{"compound": "thermal ALD of copper on Cu(111) from Cu(hexafluoroacetylacetonate)(1,5-cyclooctadiene) with (CH3)2NNH2 as co-reactant", "system": "doses: 10 Pa for 2 s then 100 Pa for 10 s, with 5 s purges, cod: 1,5-cyclooctadiene, hfac: hexafluoroacetylacetonate", "method": "a mean-field microkinetic model on optB88-vdW//rev-vdW-DF2 (worse than guessing on published processes)", "remark": "this model missed its lab check; the precursor already loosens a ligand as it lands; the model has no sink for the precursor's carbon, so any that stays limits growth; self-limited growth, with solid C favoured; not yet steady; growth that counts as self-limited may still rise with the dose", "net areal density of Cu atoms added per cycle at 300 °C [atoms/nm²]": 0.54}